Calculated properties

formula  theory  E − E_start [eV]
Si: the Si(001) surface with 2 Sn and 1 H added, structure 9cb0a8  Ours   (PBEsol)  -0.40
HfO2: monoclinic HfO2 with 3 C and 1 Ti added, and 1 Hf and 1 O removed, in charge state +2, structure 846b5d  Ours   (PBEsol)  -2.75